{"formula": "B3C4Lu4", "sg": "C2/m, no. 12", "xc": "r2SCAN, from the optical spectrum", "intraband plasma energy ħω_p [eV]": 3.52}